* Mg3CdZn2Se6 (P3m1): MACE-MPA-0+D3(BJ) (machine-learned potential) V/N 25.5 Å^3/atom
* PdNi₃Si₄ (Pm), under uniaxial strain of -1% in the [001] direction: PET-OMat-S (machine-learned potential) V/N 12.8 Å^3/atom
* Cd₃Zn₃SeTe₅ (Cm): GGA-PBEsol V/N 30.0 Å^3/atom
* CdI2-type hafnium diselenide: r2SCAN+rVV10 V/N 25.2 Å^3/atom